Simulation summary

According to PW91, B2 AgCd has a density of states within about 0.2 eV of the Fermi level of 0.256 states/eV per atom and a mean Fermi velocity of 15.55 10⁵ m/s. According to PBE+D3(BJ), hexagonal MoReSe4 [P-6m2] (at 6 GPa) has a change in volume of -8.036 %.